Calculated properties

formula & space group & functional & result \\
\hline
ScIn$_{2}$Al & No. 119 & DFT-HSE06 & theoretical VBM–CBM gap 0.00 eV \\
Cs$_{2}$NaInI$_{4}$ & No. 10 & r²SCANh & theoretical smallest valence-to-conduction band gap at the same k-point 3.698 eV \\
Ge$_{9}$C & No. 160 & DFT-PBEsol & volume per atom 20.7 Å^3/atom \\
Ru$_{2}$Si & No. 225 & DFT-PBEsol & electronic DOS in a window of about ±0.2 eV centered on the Fermi energy 1.103 states/eV per atom; mean Fermi speed 4.991 10⁵ m/s \\